At the hybrid DFT (HSE06) level, K5CuO2(O2) (space group Cc) (temperature: 300) shows a lattice thermal conductivity along the c axis at room temperature (BTE, HSE06) of 0.85 W/(m·K).

At the DFT (r2SCAN) level, SiB₈O₈F₁₂(11̄1) (space group P1) shows a surface energy of 0.10 J/m2.

At the DFT (r2SCAN) level, Cu2Si2As3P (space group Pmn21) shows a ħω_p,a of 4.10 eV, a b-axis plasma energy ħω_p of 2.88 eV and an ωp,c of 2.80 eV.

According to r²SCAN+rVV10, Li₂CdSi (space group F4̄3m) has a bulk modulus B0 of 54 GPa.

According to DFT (r2SCAN), Zn₄Ga₅Al₃O₁₆(101̄1) (space group R3̄m) (remark: may be polar) has a surface energy of 1.69 J/m2.

At the DFT (r2SCAN) level, Fe₃Ni (space group P4/mmm) shows an enthalpy of formation of -0.04 eV per atom.

At the Boltzmann equation in PET-OMat, on a structure that the potential relaxed and DFT didn't level, Nd₄Ti₃O₁₂ (space group R3̄) (temperature: 300) shows an off-diagonal share of the lattice thermal conductivity at room temperature in an MLIP-based BTE calculation of 45.00 %, a 4-phonon scattering normalised by total scattering for heat-transporting modes at room temperature (phonon Boltzmann equation, MLFF) of 20.0 %, a cutoff MFP giving half of the total lattice thermal conductivity at room temperature by the BTE with a machine-learned force field of 1.6 nm, a κ_lat (a axis, 300 K, MLIP-BTE) of 1.90 W/(m·K), a κL along b at room temperature (BTE, MLIP) of 1.90 W/(m·K) and a c-axis κ_lat at room temperature from Boltzmann transport with a machine-learned force field of 1.33 W/(m·K).

At the hybrid DFT (HSE06) level, HgAsP (space group P4₁2₁2) shows a magnetic moment of 0.00 μB per atom.